DFT results

| Formula | Symmetry | Case | Functional | Remark | Result |
|---|---|---|---|---|---|
| Zn<sub>4</sub>SeS<sub>3</sub> | No. 215 | Si on the S site, an ordered alloy | hybrid DFT (HSE06) | a further charge may be stable | max. stable charge state q 4 e; minimum stable charge q<sub>min</sub> -2 e |
| IrSi | Pnma | MnP-type structure, axes b < a < c, in shear on (001) along [010], other stresses relaxed | DFT (r2SCAN) | this method missed its lab check | theoretical shear strength at the first true-stress peak 14.8 GPa; ratio of ideal shear strength to shear modulus 0.112 |